First-principles data

Formula; Case; Theory; Remark; Result
Si; arsenic–fluorine defect pair (As_Si–F_i), charge +1, spin 1/2, about Cs symmetry, nucleus: Si with 1 F at 1.84 Å, 2 Si at 2.32 Å and 1 As at 2.40 Å, with the most spin; PBEsol on HSE06 geometries; "this charge is never the stable one; probably depends on the cell's size"; atomic spin population (Voronoi partitioning) 0.174 electrons
4H-SiC; substitutional chromium impurity at the silicon site, 4H polytype, charge -2, spin 2, on the quasi-cubic site of Si, about C3v symmetry, nucleus: Si with 4 C at 1.83 to 1.92 Å, 3.09 Å from the atom with the most spin, mean of 3 alike; HSE; -; "atomic spin population (Voronoi partitioning) 0.029 electrons; s-projected spin magnetization within the atom's PAW sphere 0.004 electrons; atomic p spin population ρp (PAW sphere) 0.006 electrons; atomic d spin population ρd (PAW sphere) 0.003 electrons"